[ωB97M-V//ωB97X-D3(BJ)] gaseous SnI2, name: tin diiodide: I 5p share of the orbital emptied by vertical ionization = 62 %, Sn 5s share of the orbital emptied by vertical ionization = 18 %, Sn 5p share of the orbital emptied by vertical ionization = 18 %, root-mean-square radius of the orbital emptied by vertical ionization = 2.5 Å
[r²SCAN ΔSCF on r²SCAN+rVV10 geometries] clean (110)-oriented RuAl surface, surface Ru atom (bonded to 6 Al and 4 Ru, and to N of the adsorbate; 0.2 Å above the adsorbate-free surface's top heavy atom; one of 2 alike) beside intact adsorbed NH2, areal coverage of 1.00 per square nanometer (remark: its lab check passed, but had no case like this; its calibration, in a metal, may not carry over): core-level Ru 3d5/2 binding energy (from the Fermi level, calibrated to one measured line) = 279.06 eV
[HSE] substitutional F at the O site in a-InGaZnO with In:Ga:Zn = 4:2:3, where the host O had one 2.08 Å bond to Zn and three bonds to In of 2.11, 2.18 and 2.21 Å (remark: a learned potential made the glass; not checked against measurements; one site in one model): transition level below conduction band (+1/-1) = -0.95 eV
[HISS] quartz (SiO2) [P3221], Ir_i defect, net magnetization 0 μB (q = -1), 1 μB (q = -2), metastable geometry for q = -2: mass-weighted displacement ΔQ between the charge states (-1/-2) = 11.25 amu^½ Å, largest displacement of an atom between the charge states (-1/-2) = 0.87 Å
[r²SCAN on r²SCAN+rVV10 geometries] amorphous Al2O3, reaction Al-O + H2 → Al-H + H-O of one molecule with one Al-O bond, at one 1.78 Å bond picked as typical, with the attacked Al bonded to 5 O, and the leaving O to 3 Al at angles of 129° and 136° to the bond (remark: barely checked against measurements; a learned potential made the glass; other bonds change too; probably about 0.2 eV too low, to judge by coupled cluster on molecules; the search is unsure in glasses with a metal; the attacked bond doesn't fully break; a higher saddle may lie on the way): transition-state energy (relative to the free gas and the empty glass) = 3.06 eV, activation barrier (from the molecule's lowest state beside the bond) = 2.66 eV
[HSE06 (relaxed in HSE06)] interstitial molecular O2 in amorphous indium zinc oxide (In:Zn = 1:2), mean over sites next to voids (remark: a learned potential made the glass; not checked against measurements, and a related check on crystals missed): transition level below conduction band (0/-2) = 0.57 eV, transition level below conduction band (0/-1) = 0.77 eV, transition level below conduction band (-1/-2) = 0.38 eV
[r²SCAN+rVV10] Cr(CO)6 on a (2×2)-O overlayer at hcp hollows on Ru(0001), θ_O = 1/4 ML, molecular adsorbate, areal density 0.99 nm⁻² (remark: not checked against measurements; at best metastable, as a reacted form is lower in r2SCAN+rVV10): adsorption energy (negative if bound) = -3.10 eV
[r²SCAN+rVV10] SrF2 (bulk) [Fm-3m], etch reaction SrF2(s) + 2 H2(g) → SrH2(g) + 2 HF(g): overall reaction energy per atom removed = 9.30 eV
[LAK on r²SCAN geometries] low-density amorphous InGaZnO4 (5.53 g/cm³), O atom (neighbours Ga at 1.88 Å (which has 4 O), In at 2.12 Å (5 O), In at 2.18 Å (5 O); 2.89 Å from the defect) at an O vacancy (charge +2; the missing O was bonded to 3 In; nearest metals In at 2.3 Å, In at 2.4 Å, In at 3.0 Å, Ga at 3.5 Å and In at 3.6 Å) (remark: such values missed their lab check; a learned potential made the glass; includes a lasting rearrangement of the glass; the sign means little, as η is near 1): quadrupole coupling C_Q of ¹⁷O = -4.04 MHz, field-gradient asymmetry η = 0.98
[r²SCAN ΔSCF on r²SCAN+rVV10 geometries] clean Rh(111), N atom (in C6H18HfN3; bonded to 2 C and Hf) of the adsorbed product of the step Hf(NMe2)4 → Hf(NMe2)3* + NMe2*, areal coverage of 1.01 per square nanometer (remark: not checked against measurements; the product may have lower forms): initial-state part of the N 1s shift (relative to N bonded to 2 C and Hf in gaseous Hf(NMe2)4, after adding the adsorbate-free surface's work function) = 1.80 eV
[r²SCAN+rVV10] single Ag adatom on a 3% biaxially stretched Ag(111) surface: distance to the nearest Ag atom (at the easiest hop's saddle) = 2.65 Å, height above the clean surface's outermost atom (at the easiest hop's saddle) = 2.02 Å, Bader charge (at the easiest hop's saddle) = -0.01 e, magnitude of its Hirshfeld spin moment (at the easiest hop's saddle) = 0.00 μB
[r²SCAN] TiAl [P4/mmm], freestanding 0.42-nm-thick (110)-oriented thin film, indices of the four-atom cell, 3 atomic layers, both faces Al-terminated, 300 K, current along [1-10] (remark: not checked against measurements): ballistic conductance per width (Fermi level shifted by -0.2 eV) = 4.95 G₀/nm, ballistic conductance per width (Fermi level shifted by -0.1 eV) = 4.08 G₀/nm, ballistic conductance per width (Fermi level shifted by +0.1 eV) = 3.85 G₀/nm, ballistic conductance per width (Fermi level shifted by +0.2 eV) = 3.77 G₀/nm